compound, space group, case, method, mean nearest-neighbour (NN) separation for tantalum [angstrom], mean nearest-neighbour (NN) separation for niobium [angstrom]
ZrTaNbN, "P2₁/m, #11", superlattice period 2 + 2, r²SCAN, 2.462, 2.451